{"compound": "gas-phase DEA reaction MoO2(OH) + e⁻ → MoO(OH)⁻ + O", "method": "ωB97M-V//ωB97X-D3(BJ)", "remark": "not checked against measurements", "thermochemical threshold energy at 0 K [eV]": 5.08}
{"compound": "gas-phase ion-pair formation e⁻ + ZnMe2(NHMe2) → ZnMe(NHMe2)⁺ + CH3⁻ + e⁻", "method": "PBE0-D3(BJ)//ωB97X-D3(BJ)", "remark": "not checked against measurements", "thermochemical threshold energy at 0 K [eV]": 7.90}
{"compound": "the gas-phase dissociative ionization e⁻ + BiCl → Bi + Cl⁺ + 2 e⁻", "method": "r2SCAN-D4//ωB97X-D3(BJ)", "remark": "not checked against measurements", "thermochemical threshold energy at 0 K [eV]": 16.18}
{"compound": "gas-phase dissociative electron attachment e⁻ + IrCp2 → IrCp + Cp⁻", "method": "PBE0-D3(BJ)//ωB97X-D3(BJ)", "remark": "not checked against measurements", "thermochemical threshold energy at 0 K [eV]": 2.83}
{"compound": "the gas-phase ion-pair formation e⁻ + TeH(OSiMe3) → Te(OSiMe3)⁺ + H⁻ + e⁻", "method": "CCSD(T)//ωB97X-D3(BJ)", "remark": "not checked against measurements", "thermochemical threshold energy at 0 K [eV]": 9.79}
{"compound": "the gas-phase dissociative electron attachment e⁻ + MoClBr4 → MoBr4⁻ + Cl", "method": "ωB97M-V//ωB97X-D3(BJ)", "remark": "not checked against measurements", "thermochemical threshold energy at 0 K [eV]": -1.39}
{"compound": "the gas-phase dissociative electron attachment e⁻ + AlMe2(OAc) → AlMe(OAc)⁻ + CH3", "method": "r2SCAN-D4//ωB97X-D3(BJ)", "remark": "not checked against measurements", "thermochemical threshold energy at 0 K [eV]": 2.71}
{"compound": "gas-phase dissociative electron attachment e⁻ + SiMe3 → SiMe2⁻ + CH3", "method": "B2GP-PLYP-D3(BJ)//ωB97X-D3(BJ)", "remark": "not checked against measurements", "thermochemical threshold energy at 0 K [eV]": 2.27}
{"compound": "gas-phase dipolar dissociation e⁻ + Pt(C2H4)(CO)3 → Pt(CO)3⁻ + C2H4⁺ + e⁻", "method": "PBE0-D3(BJ)//ωB97X-D3(BJ)", "remark": "not checked against measurements", "thermochemical threshold energy at 0 K [eV]": 9.19}
{"compound": "appearance of Br⁺ from gaseous NHBr2 under electron impact (co-products: NHBr + 2 e⁻)", "method": "B2GP-PLYP-D3(BJ)//ωB97X-D3(BJ)", "remark": "not checked against measurements", "thermochemical threshold energy at 0 K [eV]": 13.27}
{"compound": "gas-phase ion-pair formation e⁻ + ScCl2(NEtMe) → ScCl2⁻ + NEtMe⁺ (rearranged) + e⁻", "method": "r2SCAN-D4//ωB97X-D3(BJ)", "remark": "not checked against measurements", "thermochemical threshold energy at 0 K [eV]": 7.71}
{"compound": "gas-phase dissociative electron attachment e⁻ + SnCl2(NMe2)2 → SnCl2(NMe2)⁻ + NMe2", "method": "ωB97M-V//ωB97X-D3(BJ)", "remark": "not checked against measurements", "thermochemical threshold energy at 0 K [eV]": -0.99}
{"compound": "the gas-phase dissociative ionization e⁻ + WOCl4(OMe2) → WCl4(OMe2)⁺ + O + 2 e⁻", "method": "ωB97M-V//ωB97X-D3(BJ)", "remark": "not checked against measurements", "thermochemical threshold energy at 0 K [eV]": 13.29}
{"compound": "gas-phase dissociative ionization e⁻ + Ti(MeCp)Br3 → TiBr3 + MeCp⁺ + 2 e⁻", "method": "PBE0-D3(BJ)//ωB97X-D3(BJ)", "remark": "not checked against measurements; a ground state's spin is unsure", "thermochemical threshold energy at 0 K [eV]": 11.07}
{"compound": "the gas-phase dissociative electron attachment e⁻ + H2SO4 → HOSO3 + H⁻", "system": "parent molecule: sulfuric acid", "method": "PBE0-D3(BJ)//ωB97X-D3(BJ)", "remark": "not checked against measurements", "thermochemical threshold energy at 0 K [eV]": 3.83}
{"compound": "gas-phase dissociative ionization e⁻ + BMe2(OH2) → BMe2 + H2O⁺ + 2 e⁻", "method": "r2SCAN-D4//ωB97X-D3(BJ)", "remark": "not checked against measurements", "thermochemical threshold energy at 0 K [eV]": 12.59}